DFT results

reaction Hf(cyclo[CCHCHCHCH])CpCl* → Hf(cyclo[CCHCHCHCH])Cl* + (Cp)* on Hf/N-terminated HfN(100)
functional: rev-vdW-DF2
r(Hf···C) of the scissile bond in the transition structure: 2.63 Å
abs(ν_imag) at the TS, rigid slab: 60 cm^-1
Q_ads^TS (Bader, net): -1.06 e
ZPE difference between transition state and initial state: -0.03 eV

Ba,Ta-codoped polar orthorhombic ZrO2 (Pca2₁) with 6.25% Ba and 12.5% Ta on the cation sites, stress-free, one quasi-random Zr26Ta4Ba2O64 cell, uniform polarization reversal with the polar and spacer layers swapping roles
functional: r2SCAN+rVV10
remark: not checked against measurements
ΔEsw (switching barrier): 38.7 meV per formula unit
total energy change on polarization reversal with the dopant configuration frozen: -6.6 meV per formula unit
Ps = ΔP/2 along the c axis: 48.5 μC/cm2